Computed values

| compound | symmetry | case | method | remark | highest phonon wavenumber at q = 0 (without LO–TO splitting) [cm⁻¹] | experimental value |
|---|---|---|---|---|---|---|
| R-phase FeBiO₃ | - | +1% biaxial strain parallel to (101̄0) | r2SCAN | without LO-TO splitting | 627 | unstrained FeBiO3 (rhombohedral R3c): highest zone-centre phonon 525 cm⁻¹ (bulk sample, E mode, Raman spectroscopy) |
| Mn₂EuAs₂ | No. 164 | - | PBEsol | not the ground state; without LO-TO splitting | 294 | - |
| B2 AlCo | No. 221 | shear strain of +1.5% between the [001] and [110] directions | MEAM (force field) | without LO-TO splitting | 315 | - |
| La₃Sb₂Se | No. 164 | - | PBEsol | without LO-TO splitting | 155 | - |
| B2 KH | - | -1.2% biaxial strain parallel to (001) | optPBE-vdW | without LO-TO splitting | 434 | - |
| PbSn₂Si | No. 122 | uniaxially strained by +1% along [110] | PBEsol | without LO-TO splitting | 316 | - |
| TaMn4Ru | F-43m | - | r2SCAN | without LO-TO splitting | 281 | - |
| Bi₂HgInP₂ | No. 6 | with the lattice vectors of InHgBi₂As₂ | PBEsol | without LO-TO splitting | 210 | - |
| ordered In₀.₅Al₀.₅P₀.₅Sb₀.₅ | No. 17 | - | GAM | without LO-TO splitting | 345 | - |
| VCdAg₂Te₄ | No. 121 | uniaxially strained by -1.5% along [001] | r2SCAN | without LO-TO splitting | 263 | - |
| Cd₂SrF₆ | No. 162 | - | vdW-DF-cx | without LO-TO splitting | 424 | - |
| HgO₂ | No. 205 | under an applied pressure of 15 GPa | LDA | without LO-TO splitting | 845 | - |
| GeTe₂ | No. 43 | - | r2SCAN | without LO-TO splitting | 259 | - |
| GaCoIrSc | No. 216 | - | PBEsol | without LO-TO splitting | 288 | - |
| Zn₂PdBa | No. 166 | with the lattice vectors of BaCuZn₂ | PET-OMAD-S (machine-learned potential) | without LO-TO splitting | 217 | - |
| Au₃Zn | No. 221 | - | HSEsol | without LO-TO splitting | 154 | - |